DFT results

We ran PET-OMAD-S (machine-learned potential) on Mg6Ir2Rh (P-3m1, #164) and found that its C44 is 38.04 GPa, its VRH Poisson's ratio is 0.283, its longitudinal sound speed in the polycrystalline material is 4.587 km s⁻¹, its vt (polycrystal) is 2.521 km s⁻¹ and its θD from the mean sound velocity is 330.2 K.
We ran HSEsol on BaScCuSe3(010) (P21/m, #11) (8.0 Å film) and found that its calculated band gap is 2.60 eV.